Computed values

With ωB97M-V//PBE0-D3(BJ), we obtain for the gas-phase reaction TiBr(NMe2)3 → TiBr(NMe2)2 + NMe2 (remark: not checked against measurements; unsure, as CCSD(T) disagrees) a BDE at 298 K of 314.7 kJ/mol, a Gibbs free energy of reaction at 298 K and 1 bar of 252 kJ/mol, a Gibbs free energy of reaction at 500 K and 1 bar of 209 kJ/mol and a Gibbs free energy of reaction at 700 K and 1 bar of 167 kJ/mol.

With r2SCAN-D4//PBE0-D3(BJ), we obtain for the gas-phase reaction BH2(SiH3) → BH(SiH3) + H (remark: not checked against measurements) a BDE at 298 K of 403.8 kJ/mol.

With ωB97M(2)//PBE0-D3(BJ), we obtain for the gas-phase reaction AsI → As + I a BDE at 298 K of 197.0 kJ/mol.

With ωB97M-V//PBE0-D3(BJ), we obtain for the gas-phase reaction Pb(OMe)4 → Pb(OMe)3 + OMe (remark: not checked against measurements) a BDE at 298 K of 171.1 kJ/mol, a Gibbs free energy of reaction at 298 K and 1 bar of 120 kJ/mol, a Gibbs free energy of reaction at 500 K and 1 bar of 83 kJ/mol and a Gibbs free energy of reaction at 700 K and 1 bar of 46 kJ/mol.

With r2SCAN-D4//PBE0-D3(BJ), we obtain for the gas-phase reaction Fe(PF3)5 → Fe(PF3)4 + PF3 (remark: this method missed its lab check) a BDE at 298 K of 191.1 kJ/mol.

Calculations on the gas-phase reaction Ga(CH2SiMe3)Cl2 → GaCl2 + CH2SiMe3 with ωB97M(2)//PBE0-D3(BJ) (remark: not checked against measurements) yield a BDE at 298 K of 329.4 kJ/mol.

With ωB97M-V//PBE0-D3(BJ), we obtain for the gas-phase reaction PH2Ph → PH2 + Ph (remark: not checked against measurements; a structure keeps a stray imaginary mode) a BDE at 298 K of 349.9 kJ/mol, a Gibbs free energy of reaction at 298 K and 1 bar of 304 kJ/mol, a Gibbs free energy of reaction at 500 K and 1 bar of 271 kJ/mol and a Gibbs free energy of reaction at 700 K and 1 bar of 239 kJ/mol.

Calculations on the gas-phase reaction In(NEtMe) → In + NEtMe with r2SCAN-D4//PBE0-D3(BJ) (remark: not checked against measurements; spin-orbit coupling is treated only roughly) yield a BDE at 298 K of 229.6 kJ/mol.

Calculations on the gas-phase reaction ZnCl(OSiH3) → ZnCl + OSiH3 with PBE0-D3(BJ) (remark: not checked against measurements) yield a BDE at 298 K of 404.8 kJ/mol and an entropy change of the reaction at 298 K and 1 bar of 148 J/(mol K).

Calculations on the gas-phase reaction Zr(CH2tBu)(NMe2)3 → Zr(NMe2)3 + CH2tBu with PBE0-D3(BJ) (remark: not checked against measurements) yield a BDE at 298 K of 282.4 kJ/mol and an entropy change of the reaction at 298 K and 1 bar of 199 J/(mol K).

Calculations on the gas-phase reaction AlCl2(iPr-amd) → AlCl2 + iPr-amd (iPr-amd: N,N'-diisopropylacetamidinato) with ωB97M(2)//PBE0-D3(BJ) (remark: not checked against measurements) yield a BDE at 298 K of 532.1 kJ/mol.

Calculations on the gas-phase reaction BCl3(NCMe) → BCl3 + MeCN (NCMe: acetonitrile) with CCSD(T)//PBE0-D3(BJ) yield a BDE at 298 K of 28.4 kJ/mol.